Computed values

Au5Sn2Ge2 (C2/m) by r²SCAN => ħω_p 4.71 eV, Fermi velocity v$_{F}$ (rms) 7.63 ×10⁵ m/s, product of electrical resistivity ρ and carrier mean free path λ 18.1 ×10⁻¹⁶ Ω m², lowest plasma frequency ω$_{p}$ 3.78 eV, ω$_{p}$,max 5.69 eV, product of bulk resistivity and mean free path (ρ$_{0λ}$) along the optimal axis 12.7 ×10⁻¹⁶ Ω m²
C2H4N4 (Cc) by r2SCAN+rVV10 => hole effective mass at 7° from [101] 7.4 m₀, hole effective mass along b 22 m₀, hole effective mass at 19° from [10$\bar{1}$] 39 m₀
Ag2ZnAlF7 (Imma) by r²SCAN => effective mass of electrons 0.54 m₀
FeF6 (C2/c) by r2SCAN+U+rVV10 => formation energy -1.45 eV atom⁻¹